Calculated properties

compound & space group & method & remark & excess enthalpy over a mechanical mixture of P-62m La6IrTe2 and P-62m Lu6IrTe2 [meV per atom] \\
\hline
LaLu5IrTe2 & Amm2 & MACE-MPA-0 (machine-learned potential) & doubtful: the cell and its end members may not have kept one structure & 60.91 \\
La4Lu2IrTe2 & Amm2 & PBEsol & doubtful: the cell and its end members may not have kept one structure & 120.4 \\